We ran a learned potential, on slabs that it relaxed and DFT didn't on Cs1 Ge1 Na1 P4 Zn1 (No. 82) (face: (0 0 1)) and found that its area-weighted surface energy of the Wulff shape (MLIP-relaxed slabs, no DFT relaxation) is 0.57 J/m2, its relative area of the predominant {hkl} family on the equilibrium crystal shape (ECS), from MLIP-optimized slabs without DFT reoptimization is 25 %, its flatness of the Wulff polyhedron based on surface slabs relaxed only with a machine-learned force field is 1, its equilibrium morphology elongation (slabs optimised with an ML potential, not with DFT) is 1.35, its sphericity of the equilibrium crystal shape from slabs relaxed with a machine-learning potential rather than DFT is 0.95 and its Wulff area fraction of {001} from slabs relaxed with a machine-learned potential and not with DFT is 0.00 %.